## amorphous InGaZnO_x (In/Ga/Zn molar ratio 2/1/3), In atom (bonded to 5 O; 3.99 Å from the defect) at an O vacancy (charge +2; the missing O was bonded to 2 In and 2 Zn; nearest metals Zn at 1.8 Å, In at 2.6 Å, Zn at 2.6 Å, In at 2.7 Å and In at 3.4 Å)
r²SCAN results
remark: such values missed their lab check, which had only other elements; a learned potential made the glass; includes a lasting rearrangement of the glass
indium-115 quadrupolar coupling C_Q: 182 MHz
asymmetry parameter η of the electric field gradient tensor: 0.76

## hexagonal MoP in P-6m2, hexagonal, substrate-free layer, 1.13 nm thick, parallel to the (11-20) plane, thickness: 7 atomic layers, adsorbate: F (ordered, top side only), coverage: 5.6 atoms/nm²
RPBE on rescaled r2SCAN geometries results
remark: functionals differ widely on its moments
maximum atomic magnetic moment: 0.00 Bohr magnetons

## Al(CH3CH(CH2)CH3)3 adsorbed on Al/Sc-terminated Al3Sc(111) precovered with 6.9 Br per nm², surface cell area 2.03 nm²
optB88-vdW//rev-vdW-DF2 results
remark: the same calculation in rev-vdW-DF2 missed its lab check on clean surfaces
adsorption energy ΔE<sub>ads</sub> (exothermic negative): -1.07 eV

## fluorinated m-HfO<sub>2</sub>(-111) with 18.3 F/nm², reaction Hf(OCH3)3* + F* + Si(CH3)3(OCH3)(g) → Hf(OCH3)4* + SiF(CH3)3(g) at a top Hf atom (originally bonded to 6 F; already out on the surface, 6.3 Å from its lattice site), 1.31 nm² cell of a rebuilt version of the surface
RPBE//r2SCAN+rVV10 results
remark: not checked against measurements; includes a rearrangement of the surface; the surface has many rebuilt forms, and lower ones may exist; the surface is metastable, as it has a lower form
reaction energy of the ligand's uptake: 0.14 eV

## amorphous gallium-zinc oxide (2:1 Ga:Zn), O atom (bonded to 3 Ga; 3.35 Å from the defect) at an O vacancy holding one H (charge -1; as H on metal; the missing O was bonded to 2 Ga and 1 Zn; nearest metals Zn at 1.8 Å, Ga at 1.8 Å, Ga at 2.4 Å, Ga at 3.0 Å and Ga at 3.2 Å)
r²SCAN results
remark: not checked against measurements; a learned potential made the glass; it may ionize in a larger cell; metals trap two of the electrons; without the cell's charged background, about 0.2 eV higher per unit of positive charge; with the core hole its sign may differ
initial-state O 1s binding energy relative to the average for oxygen in the defect-free film: 0.10 eV
defect-induced initial-state shift in the O 1s binding energy of the same atom: 0.03 eV

## the aqueous equilibrium [Ta(C2O4)2(OH)2(H2O)]⁻ + C2H2O4 ⇌ [Ta(C2O4)3(H2O)2]⁻ + H2O, ligand, in any protonation state: oxalate
PBE0-D3(BJ)/SMD//B3LYP-D4 with no outer waters results
remark: not checked against measurements, and ωB97M-V/SMD's mean absolute error on binding constants is 9.3 log units
log_10 K (25 °C): -0.3

## amorphous InGaZnO<sub>4</sub> with 6.9 OH/nm², band of the O-H stretch of hydrogen-bonded OH bonded to Si (one mode per cell) at the reacting site after the step O-Si(SiCl3)Cl2* + H2O → O-Si(SiCl3)Cl(OH)* + HCl (earlier: Si2Cl6 binds at O-H and loses Cl as HCl; SiCl3 = trichlorosilyl), cell area 1.2 nm²
GGA-PBEsol results
remark: one small patch, and a learned potential made the glass; another conformer than in r2SCAN+rVV10; the product may have lower forms
d<sub>avg</sub> of the bonds involved in the stretching mode: 1.025 angstrom

## Ta2AlC in P63/mmc, Bi on C's site
optB86b-vdW on r2SCAN geometries results
remark: not checked against measurements
solution energy of Bi relative to bulk Bi and diamond: 10.69 eV

## N-covered Rh(111) at a coverage of 5.4 N atoms/nm², starting from the clean surface, reaction 1/2 N2(g) → N(surface), 0.75 nm² surface cell
r2SCAN+rVV10 results
remark: this method missed its lab check; r2SCAN+rVV10's magnetism here may be an artefact
mean differential reaction energy over the range from zero to this coverage: -0.45 eV
average reaction energy from 4.0 per nm² to this coverage: -0.31 eV

## adsorbate-free Ta(110), reaction B2H6 → H* + B2H5* (dissociative adsorption), 1.23 nm² surface cell
rev-vdW-DF2//r2SCAN+rVV10 results
remark: not checked against measurements; other bonds change too
overall reaction energy, from the separated reactants to the product: -4.44 eV

## amorphous Si2N2O with 1.7 NH2, 3.4 OH and 3.4 NH per nm², etch step (*NH)2(*O)Si(OH) + HF(g) + NH3(g) → (*NH)2(*O)SiF + H2O(g) + NH3(g) (HF replacing OH, with NH3 as the proton's relay), at the Si that starts bonded to O at 1.62, O at 1.66, N at 1.70 and N at 1.73 Å, whose 1.62 Å bond breaks, 1.18 nm² cell
r2SCAN+rVV10 results
remark: not checked against measurements; a proton is already shared or passed in the adsorbed state; one patch of a glass that a learned potential made; one site of one small amorphous model; the surface is metastable, as it has a lower form
combined adsorption energy E<sub>ads</sub> of both molecules in the pre-reaction complex (negative if favourable): -1.86 eV

## bare (100) face of TiN, intact adsorbed CF, 0.86 nm⁻² coverage
r2SCAN on r2SCAN+rVV10 geometries results
remark: at best metastable, as a reacted form is lower
WF after adsorption: 3.27 eV

## m-ZrO<sub>2</sub>, N<sub>O</sub>-F<sub>O</sub>, +1 charge state, spin-1/2, at O sites with 3 and 3 Zr neighbors at average distances of 2.09 and 2.09 Å respectively, near-C1 symmetry
PBEsol on HSE06 geometries results
remark: this charge is never the stable one
spin population summed over all F atoms: 0.00 electrons
spin population summed over all N atoms: 0.77 electrons
spin population summed over all O atoms: 0.23 electrons
spin population summed over all Zr atoms: 0.00 electrons

## cubic HfC in Fm-3m, cubic, vacancy-mediated migration of Os, Hf sublattice, paired with V_Hf, rich limits at the elemental references or the onset of spontaneous vacancy formation, other compounds not considered
RPBE on r2SCAN geometries results
remark: the same calculation in r2SCAN missed its lab check; a lower path may be missing; diffusion in real samples may be far faster
activation energy of diffusion with equilibrium vacancies, Hf-rich: 11.11 eV
activation energy of diffusion with equilibrium vacancies, C-rich: 9.99 eV

## hexagonal La<sub>2</sub>O<sub>3</sub> in P-3m1, trigonal, O<sub>i</sub>, M<sub>tot</sub> = 1 μ_B at q = -1, M<sub>tot</sub> = 0 μ_B at q = -2
r²SCAN results
remark: one charge is never the lowest (negative U); such barriers missed their lab check, and real ones can be far lower
classical barrier for electron capture at charge state -1 (configuration-coordinate diagram): 0.75 eV

## TiSi2 in Cmcm, randomly placed interstitial O atoms, 12.1 per 100 lattice sites, begun on the site that a later DFT search found
LDA on PBEsol geometries results
ΔE per interstitial, started instead from the MLIP-selected site: -0.06 eV